Computed values

When Zr₆Bi₂As (P6̄2m) is calculated with r²SCAN, the bulk modulus K is 112 GPa.
We ran r²SCAN+U on NiMnV₄O₁₂ (C2) and found that its bulk modulus K is 62 GPa.
We ran r²SCAN+rVV10 on YHfSb (P4/nmm) and found that its bulk modulus K is 94 GPa.
When LaPdGa (P-62m) is calculated with r²SCAN, the bulk modulus K is 84 GPa.
When MgCd₂O₃ (Cmc2₁) is calculated with r²SCAN, the bulk modulus K is 111 GPa.
When Cu₃(AsF₆)F₆ (Im3̄m) is calculated with r²SCAN, the bulk modulus K is 91 GPa.
When La6As2Te3S (C2/m) is calculated with r²SCAN+rVV10, the bulk modulus K is 67 GPa.
When SrRhPt2Ga4 (R-3m) is calculated with r²SCAN, the bulk modulus K is 90 GPa.
When La₂AgAl₇ (P4mm) is calculated with r²SCAN, the bulk modulus K is 77 GPa.
When VP₂O₇ (P2₁) is calculated with r²SCAN+U, the bulk modulus K is 71 GPa.
When Sr₂IrTaO₆ (Fm3̄m) is calculated with r²SCAN, the bulk modulus K is 197 GPa.
We ran r²SCAN on Fe₂Rh₆B (Fm3̄m) and found that its bulk modulus K is 238 GPa.